Formula  Symmetry  Method  Hole mass (along b) [m_e]  Hole mass (along a) [m_e]  Hole mass (normal to the ab plane) [m_e]
monoclinic As3Mg2Zn2  C2/m, No. 12  DFT (r2SCAN)  0.17  1.9  6.5